Computed values

| Compound | Symmetry | System | Functional | Remark | Result |
|---|---|---|---|---|---|
| Al3Ru2 | I4/mmm, No. 139 | vacancy-mediated sodium diffusion, replacing aluminum, with an aluminum-site vacancy as its partner | r2SCAN | this method missed its lab check; an upper bound | activation energy of diffusion at a fixed vacancy concentration 1.05 eV |
| rhombohedral perovskite AlLaO3 | - | Sn_Al, charge -1, atom: Sn with 6 O at 2.11 to 2.20 Å, part of the defect | PBEsol ΔSCF on r2SCAN geometries | such values missed their lab check, which had only other elements | core-level Sn 3d binding-energy shift (relative to Sn on Al's site at charge +1) -1.64 eV |
| β-N4Si3 | - | Fe_i, minimum-energy configuration at every charge state | r2SCAN | not checked against measurements | relaxation volume (charge 0) 1.5 Å³ |
| amorphous In-Ga-Zn oxide (In:Ga:Zn = 2:1:2) | - | O atom (bonded to 1 In and 2 Zn at 1.93 to 2.10 Å), defect-free, quenched sample 7 | LAK on r2SCAN geometries | such values missed their lab check; a learned potential made the glass | quadrupole coupling C_Q of ¹⁷O -1.38 MHz |
| GaN(10-10) with every surface Ga capped by one NH2 and every surface N by one H | - | reaction NH2* + MeOH → OMe* + NH3 (surface group's replacement), periodic cell with a 0.99 nm² cross section | r2SCAN+rVV10 | so low a frequency is only rough | lower bound on the transition state's imaginary frequency 124 cm-1 |
| m-O2Zr | - | Si_Zr-Ca_Zr pair, charge -2, C1 symmetry, atom: the defect's Si, with 4 O as neighbours | r2SCAN | - | on-site force constant (stiffest axis, with all other atoms held) 42.2 eV/Å²; on-site force constant (middle axis, with all other atoms held) 38.8 eV/Å²; on-site force constant (softest axis, with all other atoms held) 31.6 eV/Å² |
| diamond cubic Si | - | Na_i-Au_Si pair, charge +1, spin 1/2, about Cs symmetry, nucleus: Si with 4 Si at 2.33 to 2.36 Å, 2.33 Å from the atom with the most spin, mean of 2 alike | r2SCAN on HSE06 geometries | the ground state is unsure; the isotropic part lacks core polarization | isotropic ²⁹Si hyperfine coupling a -9.85 MHz; axial ²⁹Si hyperfine coupling b (A∥ = a + 2b) -3.94 MHz |
| amorphous InGaZnO4 with a surface OH density of 6.9 nm⁻² | - | band of the bend of OH bonded to Ga and In (the lower in wavenumber of 2 such; one mode per cell) at the reacting site after the step O-H* + TiCl4 → O-TiCl3* + HCl, lateral cell size 1.2 nm² | PBEsol | not checked against measurements; one small patch, and a learned potential made the glass; the product may have lower forms | infrared intensity (per cell, field normal to the surface) 3.8 km/mol |
| the reaction Ru(C2H5)Cp(CO)2* → Ru(C2H5)(CO)2* + (Cp)* on Ru(0001) precovered with 3.1 C2H5 per nm² | - | 1.59 nm² cell | r2SCAN+rVV10//rev-vdW-DF2 | the same calculation in rev-vdW-DF2 missed its lab check on clean surfaces' barriers; the barrier may be too high, as the path starts above the reactants' lowest state; the path may rise further; only an estimate, as no saddle converged | activation barrier from the adsorbed reactant 0.84 eV |
| (0001)-oriented α-Al2O3 with a hydroxylated surface (15.3 bridging OH sites/nm²) | - | band of the antisymmetric Al-O stretch of OH bonded to three Al (mixed with the skeletal bend at Al bonded to six O; one mode per cell) at the reacting site after the step O-SiMe3* + AlMe3 → O-AlMe2* + SiMe4 (earlier: SiMe3(NMe2) binds at O-H and loses NMe2 as HNMe2), lateral cell size 1.4 nm² | rev-vdW-DF2 | not checked against measurements; the product may have lower forms; less sure, as it couples to atoms that were held | infrared intensity (per cell, field normal to the surface) 13 km/mol |
| *AlHF2 → *AlF2 + *H over Pt(111) | - | - | rev-vdW-DF2 | the saddle is mainly another motion than the bond's breaking | Al-H distance in the transition state (breaking bond) 1.60 Å; magnitude of the transition state's imaginary frequency (rigid slab) 121 cm-1; net Bader charge on the adsorbate in the transition state 0.08 e; zero-point correction to the forward barrier -0.01 eV |
| amorphous In-Ga-O with In:Ga = 1:5 | - | O atom (neighbours Ga at 1.85 Å (which has 4 O), Ga at 1.85 Å (4 O), Ga at 1.97 Å (5 O); 2.5 Å from the defect) at an O vacancy (charge 0; the missing O was bonded to 3 Ga; nearest metals Ga at 1.5 Å, Ga at 2.0 Å, Ga at 2.1 Å, In at 3.5 Å and Ga at 3.7 Å), broadened by 1 eV, energy scale aligned to the experimental peak of ZnO | r2SCAN with a full core hole | such values missed their lab check; a learned potential made the glass | onset of the O K-edge absorption (where the cross-section reaches 0.25 Mb) 532.44 eV; centroid of the O K-edge absorption (over 528 to 548 eV) 539.03 eV; peak energy of the O K-edge absorption (1st of 4 peaks) 533.7 eV; peak energy of the O K-edge absorption (2nd of 4 peaks) 536.7 eV; peak energy of the O K-edge absorption (3rd of 4 peaks) 539.5 eV; peak energy of the O K-edge absorption (4th of 4 peaks) 541.2 eV |
| O vacancy with added N near the Al2O3/Si(001) interface | - | 0.2 Å into amorphous Al2O3 from interface 1, the upper Si(001) face against Al2O3 | HSE06 | one site in one model; shallow levels aren't counted | stable charge with the Fermi level at the VBM of Si 0.00 e; stable charge with the Fermi level at the CBM of Si -1 e |
| CSi | P6_3mc, No. 186 | Si knock-on, polytype 4H, site: one of the inequivalent positions, coordination: 4 C, cell: 192 atoms at 0 K, recoil direction: [1 -0.61 -0.39 0.7], angle to bonded-neighbor direction: 33°, impact parameter: 0.7 Å to Si lying 3.0 Å ahead, recoil energy: 81 eV, one run | PBEsol on r2SCAN geometries | not checked against measurements | potential energy over the perfect crystal's (at the trajectory's highest frame) 59.68 eV |
| AlI3 adsorbed on Al-terminated γ-TiAl(110) precovered with 17.5 Al per nm² | - | simulation cell of 1.37 nm² in the surface plane | optB88-vdW//rev-vdW-DF2 | the same calculation in rev-vdW-DF2 missed its lab check on clean surfaces | adsorption energy (negative if bound) -1.89 eV |
| NH2-decorated Ge dangling bond with three Ge back-bonds near the GeO2/Ge(001) interface | - | depth in Ge = 1.4 Å, relative to interface 2 | HISS | one site in one model; the site was built around H, so may be tight; a lower structure may be missing; the passivant also bonds to other atoms; its depth differs with its charge; not checked against measurements | passivation reaction energy (negative if exothermic) exchanging atoms with N2 molecules and H2 molecules (Fermi level at mid-gap of Ge) -1.43 eV; passivation reaction energy (negative if exothermic) from NH3, releasing 1/2 H2 (Fermi level at mid-gap of Ge) -0.20 eV |